Crystal  Space group  Method  P type limit above valence band [eV]
triclinic C₂₂H₁₂N₄  P1̄  r2SCAN+rVV10 with HSE06 band edges  1.11